TiV2 [I4/mmm, No. 139], (110) facet, 10.7 Å film / r²SCAN / average nearest-neighbor distance ⟨d_NN⟩: 2.464 Å / slab thickness d between the centres of the outermost atoms: 8.589 Å / min. internuclear distance: 2.350 Å
K3S4W [I-43m, No. 217], (001) facet, 15.2 Å film / r²SCAN / average nearest-neighbor distance ⟨d_NN⟩: 2.568 Å / slab thickness d between the centres of the outermost atoms: 13.95 Å / min. internuclear distance: 2.222 Å
BiIrSc [F-43m, No. 216], (110) facet, 4.5 Å film / r²SCAN / average nearest-neighbor distance ⟨d_NN⟩: 2.544 Å / slab thickness d between the centres of the outermost atoms: 2.765 Å / min. internuclear distance: 2.439 Å
Ag2Ca3Zn [P4/mmm, No. 123], (110) facet, 7.7 Å film / r²SCAN / average nearest-neighbor distance ⟨d_NN⟩: 3.099 Å / slab thickness d between the centres of the outermost atoms: 5.182 Å / min. internuclear distance: 3.019 Å
Cu6Al [R-3m], (11-20) surface, 6.5 Å film / r²SCAN / average nearest-neighbor distance ⟨d_NN⟩: 2.447 Å / slab thickness d between the centres of the outermost atoms: 5.704 Å / min. internuclear distance: 2.407 Å
K2TlBr3 [Immm], (100) surface, 9.3 Å film / HSE06 / average nearest-neighbor distance ⟨d_NN⟩: 3.182 Å / slab thickness d between the centres of the outermost atoms: 7.083 Å / min. internuclear distance: 3.159 Å
Ag2Au2Sr [I4/mmm, No. 139], (100) facet, 6.2 Å film / PBEsol / average nearest-neighbor distance ⟨d_NN⟩: 2.798 Å / slab thickness d between the centres of the outermost atoms: 4.144 Å / min. internuclear distance: 2.657 Å
HfInNb [I4mm, No. 107], (110) facet, 7.5 Å film / r²SCAN / average nearest-neighbor distance ⟨d_NN⟩: 2.921 Å / slab thickness d between the centres of the outermost atoms: 5.674 Å / min. internuclear distance: 2.882 Å